AgO₇S₂Ta (Cmcm), biaxially strained by +1.6% in the (100) plane / r²SCAN+D3(BJ) / unit-cell parameter a 10.61 Å / unit cell dimension b 7.819 Å / c lattice constant 7.281 Å / density ρ 5.112 g/cm^3 / avg. NN distance r_NN 1.692 Å / d_min(O–first shell) 1.491 Å
Cu₄GeSb₃ (Pm3̄m) / r2SCAN / lowest q = 0 optical phonon frequency ν_opt (minus sign if imaginary) 26.10 cm⁻¹
stannite Cu2ZnGeSe4 (I-42m), +0.75% biaxial strain in the (110) plane / HSE06 / calculated E_gap 0.83 eV; vs lab value: unstrained Cu2ZnGeSe4 (tetragonal): band gap = 1.63 eV
C₄NNa₄P₃ (Fmm2), C2 site ordering / PBEsol / energy relative to the ordered Fmm2 structure -2.434 meV per atom
FeIr₈ (I4/mmm) / PET-OMat-S (machine-learned potential) / bulk modulus B_0 258 GPa
Rh₂Sn₂U (I4/mmm) / HISS (remark: not the ground state) / calculated E_gap 0.00 eV
Ge3As2Sb (C2/m) / HSE06+D3 / d_min(Ge–first shell) 2.438 Å / longest center-to-vertex distance in the Ge coordination polyhedron 2.656 Å
Au₂Se₅Sr₂Ti (C2/m) / SevenNet-l3i5 (machine-learned potential) / ΔH_f -1.09 eV/atom